Calculated properties

- amorphous In-Ga-Zn oxide (In:Ga:Zn = 3:1:2), O atom (bonded to 1 In and 3 Zn; to 2 In and 2 Zn without the defect; 2.93 Å from the defect) at interstitial H (charge -1; as H on metal; nearest metals Zn at 1.7 Å, Zn at 1.7 Å, In at 3.0 Å, In at 3.2 Å and Ga at 3.3 Å): r2SCAN (remark: such values missed their lab check; a learned potential made the glass; the structure isn't a minimum in HSE06; usually not the lowest form at this charge; includes a lasting rearrangement of the glass) C_Q(¹⁷O) 3.16 MHz, electric-field-gradient (EFG) asymmetry η 0.76
- 3C-SiC (space group F-43m, #216), hafnium-for-silicon substitution, charge-neutral: r2SCAN Hf off-centering distance d_off 0.00 Å
- amorphous HfO2 surface bearing 6.7 OH groups per nm², reaction O-H* + Hf(OtBu)4 → O-Hf(OtBu)3* + tBuOH (Hf(OtBu)4 = tetrakis(tert-butoxo)hafnium) at a full inhibitor layer of butanethiol (bound by BuSH + OH* → C4H9S* + H2O; 3.3 per nm²), less one molecule per cell,, 1.19 nm² surface unit cell: ωB97M-V//r²SCAN+rVV10 (remark: not checked against measurements; one patch of a glass that a learned potential made; the separated products may be too high) overall reaction energy, separated reactants to separated products -0.93 eV
- aqueous SiH(NH2)2-NHSiH3 + OH⁻ reaction (Si–N cleavage, cluster model of hydrogen-rich nitride or polysilazane), 3 additional explicit waters, etchant concentration 1 mol/L, associative mechanism, alternative to the lowest-energy path located: DLPNO-CCSD(T)/CBS//B3LYP-D4 plus ωB97M-V/SMD solvation (remark: this method missed its lab check; ωB97M-V's Si-N barriers are far below those from measured etch rates) free energy of activation ΔG_act (25 °C, max. rise from reactants or any prior minimum) 59.5 kJ mol⁻¹
- amorphous SiO2 with a surface F density of 4.1 nm⁻², aniline adsorbed, supercell area 1.45 nm², p_gas = 10 Pa: transition-state theory on optB88-vdW//r²SCAN+rVV10 (remark: not checked against measurements; one patch of a glass that a learned potential made; the slab has a lower form) log10 of the equilibrium fractional coverage by the intact molecule at 250 °C, ignoring reactions -5.2
- gaseous RuS, name: ruthenium monosulfide: ωB97M-V//ωB97X-D3(BJ) (remark: not checked against measurements; a ground state's spin is unsure) adiabatic ionisation energy 8.34 eV
- bare W(110) substrate, ordered monolayer of the carboxylic acid C12H24O2 (R-COOH → RCOO* + ½ H2, R = undecyl), coverage 4.04 molecules nm⁻², 2 per surface cell: rev-vdW-DF2 tail gauche bond count 0 per cell, average number of bonds between adsorbate and surface, N_b 2 per molecule, average distance from the adsorbate's O to the surface W atoms it is bonded to 2.10 Å
- bare Si(001) slab with the (2×1) reconstruction, band of the bend of SiH bonded to Ge and two Si (2 modes per cell) at the reacting site after the step Si2H6(g) → Si2H5* + H* (at the two atoms of one dimer (bare Si and bare Ge)), 2.4 nm² supercell: r²SCAN+rVV10 (remark: the product may have lower forms) intensity-weighted band centre (harmonic) 619 cm^-1, harmonic frequency with H replaced by D 460 cm^-1
- unpassivated, adsorbate-free Si(001) surface, 2×1, reaction Pb (adatom) + Si (top layer) → Pb (top layer) + Si (adatom) (an adatom's exchange into the top layer), surface cell area 2.36 nm²: HSE06-D3(BJ)//r²SCAN+rVV10 (remark: not checked against measurements) energy change of the reaction 0.36 eV
- Al2O3/As-terminated GaAs(001), Al atom (bonded to 4 O at 1.75 to 1.80 Å; 2.3 Å into the amorphous Al2O3 from the interface) in a stack: PBEsol ΔSCF on HSE06 geometries (remark: atoms' shifts narrowly missed their lab check; one small model of the interface; the frozen core made Al's shifts 12% off in test molecules) Al 2p XPS peak shift towards higher binding energy from the average position inside the amorphous Al2O3 0.08 eV, initial-state (IS) term of the Al 2p core-level shift (CLS) with the mean line inside the amorphous Al2O3 taken as zero 0.29 eV, final-state term of ΔE_B(Al 2p) relative to the mean line inside the a-Al2O3 -0.21 eV
- the reaction H2* → 2 H* on Co(0001): rev-vdW-DF2 (remark: not checked against measurements) ΔE_r (each adsorbed species calculated separately) -0.81 eV
- the aqueous cleavage of the B-F bond of [B(OH)2F-F]⁻ by acid hydrolysis with H3O⁺, 3 further explicit waters, etchant at 1 mol/L, dissociative path: ωB97M-V/C-PCM//B3LYP-D4 (remark: this method missed its lab check) reactant-complex free energy at 25 °C, referenced to the free reactants -19.4 kJ mol⁻¹, Gibbs energy of the first transition state relative to the separated reactants (B-F breaks and H transfer, 25 °C) 29.3 kJ/mol, relative Gibbs free energy of the intermediate at 25 °C (bond broken and not replaced, separated reactants = 0) 5.2 kJ mol⁻¹, Gibbs free energy of TS2 (B–O bond formation) relative to the separated reactants at 25 °C 24.9 kJ mol⁻¹, Gibbs free energy of the product complex relative to the separated reactants at 25 °C 5.8 kJ mol⁻¹